First-principles data

Calculations on bismuth on the silicon site (Bi_Si) in vanadium disilicide [P3_112] (1 in every 18 substituted) with LDA (remark: doubtful: it includes the strain energy of another functional's geometry) yield a substitution energy E_sub of 3.51 eV.
With PBEsol, we obtain for antimony on the zinc site (Sb_Zn) (site 2 of 2) in ordered Cd0.5Zn0.5Te [P1] (1 in every 8 substituted) a substitution energy E_sub of 2.28 eV.
With SevenNet-0 (machine-learned potential), we obtain for Sc substituting for Zr in C15 ZrV2 [Fd-3m] (1 in 8) a substitution energy E_sub of 0.21 eV.
With PET-OMat-S (machine-learned potential), we obtain for boron on the carbon site (B_C) (site 2 of 2) in Hf2ZrC3 [Immm] (1 in every 15 substituted) a substitution energy E_sub of 1.31 eV.
Calculations on hafnium on the molybdenum site (Hf_Mo) (site 1 of 2) in ordered Ta0.5Nb0.5MoP2 [Amm2] (1 in every 6 substituted) with vdW-DF-cx (remark: doubtful: it includes the strain energy of another functional's geometry) yield a substitution energy E_sub of -1.26 eV.
With MACE-MPA-0 (machine-learned potential), we obtain for magnesium on the gallium site (Mg_Ga) (next to 3 As and 1 P) in ordered In0.75Ga0.25P0.125As0.875 [Pm] (1 in every 4 substituted) a substitution energy E_sub of -0.31 eV.
With LDA, we obtain for boron on the germanium site (B_Ge) in germanium nitride [I-43d] (1 in every 12 substituted) (remark: doubtful: it includes the strain energy of another functional's geometry) a substitution energy E_sub of 0.21 eV.
With PBEsol, we obtain for arsenic on the carbon site (As_C) (next to 3 Si and 1 Ta) in TaSiC2 [P6_3mc] (1 in every 16 substituted) (remark: doubtful: it includes the strain energy of another functional's geometry) a substitution energy E_sub of 0.95 eV.